Calculations on WRh (P4/mmm) with PET-OMAD-S (machine-learned potential) yield a formation energy of -0.2 eV/atom. With r²SCAN+rVV10, we obtain for CdSnPSb (I212121) a computed gap between filled and empty levels of 0.091 eV. With DFT-HSE06, we obtain for gallium on the boron site in IrNi2InB (P2/m) (substitution level 1/6) a density of states within about 0.4 eV of the Fermi level of 0.285 states/eV per atom. Calculations on ordered SrSe0.8Te0.2(001) surface (I4/m) (film 12.6 angstroms in thickness) with BEEF-vdW (remark: doubtful: it includes the strain energy of another functional's geometry) yield a surface energy of 0.4 J/m2.